{"compound": "surface reaction CHOH_ads → COH_ads + H_ads on single-crystal Ru(10-11)", "method": "rev-vdW-DF2", "transition-state C–H bond length for the bond being broken [Å]": 1.44, "ν_imag of the transition state (magnitude, slab frozen) [cm⁻¹]": 448, "net Bader charge of the adsorbate at the transition state [e]": -0.35}